* Fe2Pd3Cu (P4/mmm): r2SCAN meta-GGA worst-axis resistivity scaling figure of merit ρ_0 × λ 11.3 ×10⁻¹⁶ Ω m², current spin polarisation P 43 %
* Pb₂As₃O₆Cl (Pnma): r2SCAN+rVV10 d_NN(As–O) 1.74 Å, d_NN(Pb–O) 2.31 Å, d_NN(Pb–Cl) 3.07 Å
* CaPdAg2 (Cmcm): r2SCAN meta-GGA average Ca Bader charge 1.42 e, average Pd Bader charge -0.67 e, average Ag Bader charge -0.37 e
* Ca₆P₃N (R3̄): r2SCAN+rVV10 single-crystal elastic constant C11 88.7 GPa, single-crystal elastic constant C12 33.9 GPa, single-crystal elastic constant C13 38.2 GPa, single-crystal elastic constant C33 40.6 GPa, single-crystal elastic constant C44 18.7 GPa, single-crystal elastic constant C14 -2.7 GPa
* AgIn₅ (P4/mmm): r2SCAN meta-GGA average atomic basin volume of silver from Bader analysis 20.8 Å^3, average atomic basin volume of indium from Bader analysis 25.0 Å^3
* La₂Ni₉In (Cmmm): r2SCAN meta-GGA V/N 15 Å3/atom
* LaTa₂O₆ (C2/m): r2SCAN meta-GGA imaginary part of the interband dielectric function at 0.5 eV 0.00, imaginary part of the interband dielectric function at 0.75 eV 0.00, imaginary part of the interband dielectric function at 1 eV 0.32, imaginary part of the interband dielectric function at 1.25 eV 1.5, imaginary part of the interband dielectric function at 1.5 eV 2.6, imaginary part of the interband dielectric function at 2 eV 0.41
* Y₂Ni₆Ge₃ (P6̄2m): r2SCAN meta-GGA ω_p 3.05 eV, rms Fermi velocity ⟨v_F²⟩^(1/2) 3.05 ×10⁵ m/s, figure of merit ρ_0λ 18.4 ×10⁻¹⁶ Ω m², minimum unscreened plasma frequency 2.95 eV, plasma frequency along the direction where it is highest 3.10 eV, ρλ product along the best axis 16.4 ×10⁻¹⁶ Ω m²
* YCu₃Al₂ (P6/mmm): r2SCAN meta-GGA zz component of the Y electric-field-gradient tensor in its principal axis system 2.89 ×10²¹ V/m², EFG asymmetry parameter η at the Y site 0.00, zz component of the Cu electric-field-gradient tensor in its principal axis system 1.42 ×10²¹ V/m², EFG asymmetry parameter η at the Cu site 0.25, abs(C_Q) for Cu 7.58 MHz, Cu NQR frequency ν_NQR (highest line) 3.83 MHz
* CsNaAsH (P3m1): r2SCAN+rVV10 shifted to the HSE06 gap calculated absorption onset relative to the band gap 0.19 eV, direct absorption edge (α = 10 μm⁻¹) 2.82 eV, direct-transition absorption coefficient α(589 nm) 3.7 per μm, maximum theoretical PV efficiency for a 0.5-micrometer-thick absorber (direct absorption only) 21.7 %
* La3Cu2Sn4 (C2/m): r2SCAN meta-GGA L* (CIELAB colour) 73, redness (a*) 2, CIELAB b* 0.00, chroma (C*_ab) 2
* Na₂PdPtO₄ (P2/m): r2SCAN meta-GGA splitting of the top two valence bands 0.44 eV
* SrCa₅S₆ (C2/m): r2SCAN meta-GGA V/N 24 Å3/atom
* La₅Sn₃Se (P6₃/mcm): r2SCAN meta-GGA m(Sn) -0.05 μ_B
* SrAu3In3 (Pmmn): r2SCAN meta-GGA DOS(E_F) 0.34 per eV per atom
* LiReO₂F₄ (P4̄2₁m): r2SCAN+rVV10 CBM effective mass 17.00 m_e
* Rb₂KF₃ (Immm): r2SCAN meta-GGA calculated E_g 6.5 eV
* manganese(II) niobate (C2/m): HSE06 hybrid DFT magnitude of the largest Mn magnetic moment within atomic spheres 4.21 μ_B
* MgAg₆Sn (P4/mmm): r2SCAN meta-GGA enthalpy of formation 0.0 eV atom⁻¹
* CaNi₅Sn₃ (Cmcm): r2SCAN meta-GGA L* (CIELAB colour) 76, redness (a*) 2, CIELAB b* 7, chroma (C*_ab) 7
* Cs₂KSmCl₆ (Fm3̄m): r2SCAN+rVV10 (remark: 4f levels left out) calculated minimum direct energy gap 5.67 eV
* A15 V₃Al: r2SCAN meta-GGA reflectance at 450 nm 55 %, reflectance at 550 nm 58 %, reflectance at 633 nm 56 %, reflectance at 650 nm 56 %
* Cs₃Y(BO₃)₂ (P3̄m1): HSE06 hybrid DFT calculated E_g 4.3 eV
* CuAu₃Al (C2/m): r2SCAN meta-GGA imaginary part of the interband dielectric function at 0.5 eV 84, imaginary part of the interband dielectric function at 0.75 eV 53, imaginary part of the interband dielectric function at 1 eV 29, imaginary part of the interband dielectric function at 1.25 eV 20, imaginary part of the interband dielectric function at 1.5 eV 13, imaginary part of the interband dielectric function at 2 eV 8.7